Computed values

We ran PBEsol on a neutral Nb-on-Ta antisite in TaNb2N3 (P-6m2) (24-atom cell) and found that its density of states within about 0.4 eV of the Fermi energy is 0.115 states/eV per atom. We ran PBE on a neutral interstitial C atom in divanadium hydride (I41/amd) (24-atom cell) and found that its density of states within about 0.4 eV of the Fermi energy is 0.579 states/eV per atom. We ran PBE on Si incorporated on the C sublattice in CN2Zr3 (P-1) (1 in 4) and found that its density of states within about 0.4 eV of the Fermi energy is 0.305 states/eV per atom. We ran r2SCAN+D3(BJ) on Se6TiZr2 (C2/m) and found that its density of states within about 0.4 eV of the Fermi energy is 0.134 states/eV per atom. We ran PBEsol on Ga incorporated on the Si sublattice (next to 4 Ge) in C2GeSi2Sn (P3m1) (25% Ga) and found that its density of states within about 0.4 eV of the Fermi energy is 0.161 states/eV per atom. We ran PBE on Ge2LaNi2 (Fmmm) (remark: doubtful) and found that its density of states within about 0.4 eV of the Fermi energy is 0.757 states/eV per atom. When Pb incorporated on the Hf sublattice in ordered Hf0.5Zr0.5N (Pmma) (25% Pb) is calculated with r2SCAN, the density of states within about 0.4 eV of the Fermi energy is 0.287 states/eV per atom. When BiLi2Rh4Zr (R-3m) is calculated with PBE, the density of states within about 0.4 eV of the Fermi energy is 0.334 states/eV per atom. We ran LDA on HfOSi (P4/nmm) and found that its density of states within about 0.4 eV of the Fermi energy is 0.187 states/eV per atom. When Mo3NbSe8 (Imm2) is calculated with optB88-vdW (remark: doubtful: the average over energy may be far from the value at the Fermi level itself, and can even change the other way), the density of states within about 0.4 eV of the Fermi energy is 0.282 states/eV per atom. We ran PBE on B incorporated on the C sublattice (site 2 of 2) in C2GePb3 (P3m1) (12.5% B) and found that its density of states within about 0.4 eV of the Fermi energy is 0.229 states/eV per atom. When a neutral Ge vacancy (next to 3 Ge and 1 Si) in Sn3SiGe4 (P3m1) (32-atom cell) is calculated with PBE, the density of states within about 0.4 eV of the Fermi energy is 0.256 states/eV per atom. We ran PBEsol on B incorporated on the Ge sublattice in C3GeSi4 (P-43m) (1 in 4) (remark: doubtful) and found that its density of states within about 0.4 eV of the Fermi energy is 0.181 states/eV per atom. When Ag incorporated on the Pt sublattice in PtTi2V (Fm-3m) (1 in 8) is calculated with r2SCAN, the density of states within about 0.4 eV of the Fermi energy is 0.853 states/eV per atom, the spin polarization P close to the Fermi level is -46.40 %, the net spin magnetisation per cell is 10.34 μ_B and the largest single-site spin moment (m_max) is 1.692 μ_B. When In substituting for Sn (site 2 of 2) in AgCuNiSn (Pmm2) (25% In) is calculated with LAK, the density of states within about 0.4 eV of the Fermi energy is 0.413 states/eV per atom. We ran PBEsol on Ga incorporated on the Si sublattice in Ge2PbSi (P-4m2) (12.5% Ga) and found that its density of states within about 0.4 eV of the Fermi energy is 0.157 states/eV per atom. When Zn substituting for Al (next to 6 Al and 8 Ru) in Ru2Al3 (I4/mmm) (1 in 15) is calculated with PBEsol, the density of states within about 0.4 eV of the Fermi energy is 0.343 states/eV per atom. When Ag6Cu8NiPt (Pm) is calculated with PW91, the density of states within about 0.4 eV of the Fermi energy is 0.381 states/eV per atom. We ran LAK on hexagonal rhenium diboride and found that its density of states within about 0.4 eV of the Fermi energy is 0.199 states/eV per atom. We ran PBE on Si4VW (P-1) and found that its density of states within about 0.4 eV of the Fermi energy is 0.316 states/eV per atom. We ran PBE on ordered Si0.5Sn0.5 (I-4m2) and found that its density of states within about 0.4 eV of the Fermi energy is 0.149 states/eV per atom. We ran r2SCAN on Zr incorporated on the Nb sublattice (site 3 of 3) in ordered Ta0.25Nb0.75P (Pmm2) (under -1.2% of biaxial strain in the (010) plane ({100} on the underlying tetragonal axes), 1 in 12) (remark: doubtful: the average over energy may be far from the value at the Fermi level itself, and can even change the other way) and found that its density of states within about 0.4 eV of the Fermi energy is 0.308 states/eV per atom. We ran r2SCAN+rVV10 on Al incorporated on the Si sublattice in LaRuSi (P4/nmm) (1 in 8) and found that its density of states within about 0.4 eV of the Fermi energy is 0.682 states/eV per atom. When Mo2Si8TaW (Pmmm) is calculated with PBEsol, the density of states within about 0.4 eV of the Fermi energy is 0.215 states/eV per atom.